Simulation summary

formula & system & theory & remark & result \\
\hline
clean Ge(001)-2×1 & reaction B(CH3)3(g) → B(CH3)2* + CH3* (dissociative adsorption; the two halves go to the two atoms of one dimer) at whichever two nearby dimer atoms give the lowest path (bare Ge and bare Ge), 2.56 nm² cell & RPBE//r2SCAN+rVV10 & r2SCAN+rVV10 missed its lab check on barriers & activation energy from the adsorbed state 0.79 eV; apparent barrier referenced to separated reactants 1.04 eV; activation energy for the back reaction 1.33 eV; overall barrier height, largest energy difference between any state and a later, higher one 1.04 eV \\
adsorbate-free Pt(111) & O atom (bonded to O, and to 2 Pt of the surface) of intact adsorbed O2, surface coverage 0.94 nm⁻² & r2SCAN+rVV10 & - & bond length d(O-O) 1.39 Å; shortest adsorbate–surface O–Pt distance 2.12 Å; d$_{max}$(O–Pt_surf) 2.13 Å; perpendicular height above the outermost heavy atom of the adsorbate-free substrate 1.5 Å \\